ordered Hf₀.₂₅Zr₀.₇₅O₂ (C222)
functional: HSE06
computed band gap: 5.68 eV

HgZnS2 (R3m), +1% biaxial strain in the (0001) plane
functional: PET-OMat-S (machine-learned potential)
remark: without LO-TO splitting
top optical phonon: 303 cm-1